Computed values

| compound | symmetry | case | functional | result | measured |
|---|---|---|---|---|---|
| LiO₄PtRh(110) surface | Imma | - | r2SCAN | surface energy 1.6 J/m² | - |
| As₄CdGe₂Mg | I-4 | - | r2SCAN+rVV10 | formation energy from the elements -0.2 eV per atom | - |
| Al₂BaPd₂ | I4/mmm | - | r2SCAN | shear modulus G 14 GPa; tensile modulus 37 GPa | - |
| HfKN₃ORbTa | Pbca | - | r2SCAN | formation energy from the elements -1.6 eV per atom | - |
| As₄CdGa₂Sn | I-4 | temperature: 300 | r2SCAN+rVV10 | κ_L along the highest-κ direction at 300 K (r2SCAN, BTE) 12.36 W/m·K; isotopically pure average lattice thermal conductivity at 300 K (r2SCAN, BTE) 12.07 W/m·K; Γ_4ph/Γ_total of heat-carrying phonons at 300 K (r2SCAN, BTE) 11.9 %; Λ_50 at 300 K (phonon BTE, r2SCAN) 279.2 nm; r2SCAN phonon thermal conductivity in the a direction at 300 K from Boltzmann transport theory 12.36 W/m·K; r2SCAN lattice thermal conductivity κ_L in the b direction at 300 K from the phonon Boltzmann equation 12.36 W/m·K | - |
| Cu₈GeS₅Te | Pmn2₁ | - | r2SCAN | net magnetic moment μ 0.0 μB per atom | - |
| S₃SiZn | P4₂/mnm | - | r2SCAN | bulk modulus 34 GPa | - |
| Al₂O₅Si | Imm2 | temperature: 300 | HSE06 | c-axis κ_l at T = 300 K obtained by solving the BTE at the HSE06 level 26.56 W/m·K | Al2O5Si (sillimanite, Pnma): thermal conductivity 9.092 W/(m K) (298 K) |
| AlInY | P6₃/mmc | - | Meep, on r2SCAN | wire-grid polarisation extinction ratio for 365 nm light 32.6 dB; TM transmittance of the wire-grid polarizer at 365 nm 66 % | - |
| Si₂Te₃ | P-31m | - | r2SCAN+rVV10 | shear modulus G 10 GPa; tensile modulus 24 GPa | - |
| InMo3Se6 | P-62m | - | r2SCAN | volume per atom 25 Å³/atom | - |
| Ca₂K₅Na₂Te₃ | P-3m1 | - | r2SCAN+rVV10 | shear modulus G 4 GPa; tensile modulus 10 GPa | - |
| Lu4C3 | I-43d | temperature: 600, bands: hse06, carriers: electrons, doping: 19 | strained cells' stresses (r2SCAN+rVV10) | longitudinal modulus M passed to AMSET 170 GPa | - |
| AgBe3AlO5 | R3m | temperature: 300 | Boltzmann equation in the hybrid HSE06 | orientationally averaged κ_ph at T = 300 K from the BTE with HSE06 force constants 62.87 W/m·K; lattice thermal conductivity anisotropy κ_max/κ_min at 300 K (HSE06) 5.9 | - |
| CdSb₂Zn | P2₁/c | - | r2SCAN | shear modulus G 27 GPa; tensile modulus 68 GPa | - |
| MgNi₂Pb | Fm-3m | - | a learned potential, at 300 K with vibrations, on a structure that the potential relaxed and DFT didn't | finite-temperature volume V at 300 K (MLIP, vibrations included) 15.31 Å³/atom | - |